DFT results

1. the reaction Ru(CH2CHCHCH2)(PhEt)* → Ru(CH2CHCHCH2)* + PhEt* on Ru(0001) precovered with 7.5 NH per nm², 1.59 nm² cell, PhEt: ethylbenzene: rev-vdW-DF2 (remark: the saddle is mainly another motion than the bond's breaking) ruthenium-carbon distance in the activated complex (bond being broken) 2.63 Å, modulus of the imaginary harmonic frequency of the transition structure on a rigid slab 91 cm-1, Bader charge on the adsorbate in the transition state (net) -0.59 e, zero-point energy correction to the forward activation energy -0.06 eV